First-principles data

formula  symmetry  case  method  result
ordered Mg₀.₇₅Zn₀.₂₅O  Pm3̄m  -0.5% [110] uniaxial strain  PET-OMat-S (machine-learned potential)  ΔE vs. the undeformed cell 0.213 meV atom⁻¹; tension-positive uniaxial stress -1.363 GPa
YV₂CoH₆ (yttrium vanadium cobalt hydride)  Amm2  -  MACE-MPA-0 (machine-learned potential)  volume 8 A^3/atom
Al₃AsN₂  P3m1  using the Al₃N₂P cell parameters  DFT (PBE)  electronic DOS in a window of about ±0.2 eV centered on the Fermi energy 0.171 states/eV per atom; polarization-averaged intraband plasma energy 3.885 eV; basal-plane Drude plasma energy ħω_p 4.209 eV; (ρλ)_avg over directions 22.67 10⁻¹⁶ Ω m²; resistivity–mean free path product in the basal plane 19.70 10⁻¹⁶ Ω m²
Co3Ni4Ge4  P3m1  -  DFT (PBEsol)  lattice parameter a 3.920 Å; unit cell dimension c 9.815 Å; crystal density 8.926 g/cm^3; average nearest-neighbour interatomic distance 2.337 Å; minimum first-shell distance around Co 2.263 Å; largest Co–ligand distance in the first coordination shell 2.602 Å
Ni₇Si₄ (nickel silicide)  P6̄m2  (0001)-plane biaxial strain: -0.5%  DFT-LDA  electronic DOS in a window of about ±0.4 eV centered on the Fermi energy 0.458 states/eV per atom; ΔE vs. the undeformed cell 0.836 meV atom⁻¹; mean biaxial stress (tension positive) -2.587 GPa
Cu₃Al intermetallic  Pmmn  (001)-plane biaxial strain: -1%  PET-OMat-S (machine-learned potential)  volume 12 A^3/atom
GaAlO₃ (gallium aluminum oxide)  -  2D form  DFT (PBE)  lowest Γ-point phonon frequency excluding acoustic modes (imaginary reported as negative) 54.02 cm^-1
Ge7Si3  R3m  -  MACE-MPA-0 (machine-learned potential)  volume 22 A^3/atom